Computed values

1. rock-salt HgS (space group Fm-3m, cubic): DFT (r2SCAN) (remark: doubtful: it includes the strain energy of another functional's geometry) energy relative to the P3221 phase 190.2 meV per atom